{"compound": "the aqueous cleavage of the Si-N bond of Si(NH2)3-NHSi(NH2)3 (a cluster model of silicon nitride) by water", "system": "3 further explicit waters, in pure water, associative path", "method": "LC-ωPBE-D3(BJ)/SMD//B3LYP-D4", "remark": "this method missed its lab check; the change with temperature is unreliable; ωB97M-V's Si-N barriers are far below those from measured etch rates", "lg(k/s⁻¹) per bond from Eyring theory in pure H2O at 80 °C": 1.2, "lg(k/s⁻¹) per bond from Eyring theory in pure H2O at 160 °C": 1.6}